When Al7P4As2Sb in R3m is calculated with DFT (PBEsol), the calculated energy gap between occupied and unoccupied states is 0.031 eV.
We ran BEEF-vdW on an ultrathin sheet of tantalum diselenide and found that its WF is 5.66 eV.
When the (010) surface plane of Ag2Al in Cm (8.7 Å slab) is calculated with DFT-LDA (remark: doubtful), the electronic density of states near the Fermi level (within about 0.2 eV) is 0.315 states/eV per atom.
We ran r2SCAN meta-GGA on the (11-20) surface plane of Rh3Sn4 in R-3m (10.2 Å slab) and found that its γ_surf is 1.18 J m-2.
We ran PBEsol+DMFT on the (001) surface plane of ferrous fluoride in Pbcn (9.8 Å slab) (remark: not the ground state) and found that its long-time d-shell moment in the paramagnet (maximum over sites) is 3.911 μB and its largest instantaneous d-shell magnetic moment is 3.925 μB.
We ran BLYP on a Sr-for-Ba substitution in Ruddlesden-Popper Ba2ZrO4 (1 in every 10 substituted) (remark: doubtful: it includes the strain energy of another functional's geometry) and found that its substitution energy is 0.01 eV.
When the (100) surface plane of Sr2MnO3Cl in P4/nmm (5.8 Å slab) is calculated with r2SCAN meta-GGA, the ionisation energy is 3.41 eV.
When Au substituting for Zn (site 3 of 3) in Ca2PdZn4Si3 in P-4m2 (1 in 12) is calculated with HSE06 hybrid DFT, the substitution energy is -0.32 eV.